DFT results

According to r2SCAN+U, Ba3FeNb2O9 (space group C2/m) has an EFG tensor eigenvalue V_zz for Fe of 18.6 ×10²¹ V/m², an EFG asymmetry parameter η at the Fe site of 0.11, an EFG tensor eigenvalue V_zz for Nb of 1.02 ×10²¹ V/m², an EFG asymmetry parameter η at the Nb site of 0.03, a Nb NQCC (absolute value) of 7.92 MHz and a highest nuclear quadrupole resonance frequency of niobium of 1.32 MHz.